Simulation summary

## tetragonal Er2PdAg (P4/mmm)
MS1 results
DOS within ~0.2 eV of E_F: 2.142 states/eV per atom
spin polarization near the Fermi level: -70.50 %
highest spin moment of any atom: 2.756 Bohr magnetons

## trigonal Nb3Se2Te4 (P3m1)
optB88-vdW results
DOS within ~0.2 eV of E_F: 1.071 states/eV per atom

## orthorhombic vanadium (Fddd)
DFT-PBEsol results
DOS within ~0.2 eV of E_F: 1.293 states/eV per atom
⟨v_F⟩: 4.038 10⁵ m/s

## tetragonal Fe2Co (I4/mmm)
DFT-PBEsol results
DOS within ~0.2 eV of E_F: 0.563 states/eV per atom
⟨v_F⟩: 4.365 10⁵ m/s
spin polarization near the Fermi level: -44.40 %
highest spin moment of any atom: 2.624 Bohr magnetons

## tetragonal CaCo2Ge2 (I4/mmm), fixed BaCo2Ge2 cell
DFT-r2SCAN results
DOS within ~0.2 eV of E_F: 0.352 states/eV per atom

## orthorhombic Sr2Ru2NiIrAs4 (C222), (010) biaxial strain, ε = -3.6%
DFT-PBEsol results
DOS within ~0.2 eV of E_F: 0.472 states/eV per atom
strain energy per atom: 25.02 meV/atom
average in-plane normal stress (+ tensile, − compressive): -6.160 GPa

## rhombohedral Ta2Co3Cu (R-3m), [0001], [1-100] shear strain component = +6.75%
HSE12 results
DOS within ~0.2 eV of E_F: 0.277 states/eV per atom
strain energy per atom: 21.63 meV/atom
shear stress component: 8.208 GPa

## trigonal La3Mg2Ga (P-3m1)
DFT (LDA) results
DOS within ~0.2 eV of E_F: 0.929 states/eV per atom

## cubic beryllium telluride (Fm-3m)
DFT-PBEsol results
DOS within ~0.2 eV of E_F: 0.302 states/eV per atom
⟨v_F⟩: 6.988 10⁵ m/s
ΔE relative to the ZB phase: 441.7 meV/atom

## Sc4AsSb2Bi (P2/m), -3.6% biaxial strain in the (001) plane
OFR2 results
DOS within ~0.2 eV of E_F: 0.180 states/eV per atom

## cubic NbIrTiAl (F-43m)
r²SCAN+SOC results
remark: not the ground state
DOS within ~0.2 eV of E_F: 0.326 states/eV per atom
highest spin moment of any atom: 1.567 Bohr magnetons
max. abs. orbital moment on a single atom: 0.022 Bohr magnetons

## 1T-TaSe2 (P-3m1), -1.6% uniaxial strain along [11-20]
rVV10 results
DOS within ~0.2 eV of E_F: 0.536 states/eV per atom
⟨v_F⟩: 5.115 10⁵ m/s
strain energy per atom: 2.181 meV/atom
stress along the uniaxial loading direction (positive for tension): -1.943 GPa

## tetragonal SrZnAgSn2 (I-4m2)
r²SCAN+D3(BJ) results
DOS within ~0.2 eV of E_F: 0.218 states/eV per atom

## tetragonal ScZr2HgN (P4/mmm)
DFT (LDA) results
DOS within ~0.2 eV of E_F: 0.563 states/eV per atom
polycrystalline shear modulus in the Voigt-Reuss-Hill approximation: 85.08 GPa
E_Hill: 216.2 GPa
elastic modulus C11: 309.7 GPa
elastic modulus C12: 102.0 GPa
elastic modulus C13: 81.99 GPa

## Ge3Si3C2 (Pmm2), at 6 GPa
N12 results
DOS within ~0.2 eV of E_F: 0.071 states/eV per atom

## orthorhombic MoPt3 (Pmmn), (100)-plane biaxial strain: +1.6%, cell clamped out of plane
DFT-PBEsol results
DOS within ~0.2 eV of E_F: 0.754 states/eV per atom
strain energy per atom: 16.03 meV/atom
average in-plane normal stress (+ tensile, − compressive): 10.13 GPa